DFT results

diffusion of the pair of substitutional C and a vacancy on N sites along the Σ5 (210)[001] symmetric tilt grain boundary in rock-salt TiN / RPBE (remark: not checked against measurements) / energy change on moving the defect from bulk TiN to the boundary (negative if energetically favourable) -0.03 eV